Simulation summary

CaCuIn2 [Cmcm], (041) surface by GGA-PBEsol => work function 3.6 eV
CuCdAlTe3 [Cm] by HSE => formation energy -0.5 eV/atom
CePa2O7 [R-3m] by the Bethe-Salpeter equation for an X-ray absorption spectrum (on r2SCAN's bands) (remark: at one of O's 4 sites) => cross-section at the first peak of the O K edge by the Bethe-Salpeter equation 0.66 Mb
Cs2Gd4Cu4S9 [C2/m] by harmonic phonons (r2SCAN, with PBEsol's Born charges) => lowest optical phonon at Γ (negative if imaginary) by r2SCAN 2 cm⁻¹, highest phonon at Γ without the LO shift by r2SCAN 321 cm⁻¹, lowest phonon among the waves that double the cell (negative if imaginary) by r2SCAN -6 cm⁻¹, top of the phonon spectrum by r2SCAN 326 cm⁻¹
tetragonal double perovskite Sr2GaSbO6 by HSE => highest vibration at Γ, without the longitudinal shift, in HSE06 800 cm⁻¹, strength of the strongest infrared line in HSE06 1738 km/mol per formula unit, strength per volume of all the infrared lines in HSE06 63.14 km/mol per Å³, share of the strongest infrared line in the strength of all, in HSE06 23 %
Ca4ZnO5 [I4] by r²SCAN => shear modulus 69 GPa, Young's modulus 174 GPa
Ag2ZnIn2S5 [Cm] by strained cells' stresses (r2SCAN) => longitudinal modulus, as AMSET was given it 86 GPa
Cs3Ag7 [Cmmm] by r²SCAN => product of λ and the phonons' mean square energy 19.6 meV², logarithmic mean energy of the phonons that couple in r2SCAN, with any correction for spin-orbit coupling 6.3 meV
La2Hf2O5S2 [I4/mmm] by r²SCAN => calculated least direct gap 2.66 eV
Co2Mn3O8 [Pmn2_1] by r2SCAN+U => bulk modulus 165 GPa
LaCu3Si2 [C2/m] by r²SCAN => volume 16 Å³/atom
BSb [F-43m], gap: HSE06, wavelength: 193, period: 100, width: 30, height: 150 by Meep, on r2SCAN with the gap of HSE06 => wire-grid extinction ratio at 193 nm 25.1 dB, wire-grid transmittance at 193 nm 40 %